DFT results

SrPbTi2O6 (P4/mmm); r2SCAN+rVV10 (remark: doubtful); m<sub>e</sub>*: 0.66 m0
hexagonal BP (boron monophosphide) (#187), biaxial ε<sub>∥</sub> = -1%, (0001) plane; LDA (VWN); m<sub>e</sub>*: 0.31 m0; vs measured: unstrained BP (zincblende, F-43m): electron mass = 0.67 m_e (300 K)